Within r2SCAN+rVV10, tetragonal TiGaAsO$_6$ [P4$_2$nm] is found to have a formation energy per atom of -2.25 eV atom⁻¹.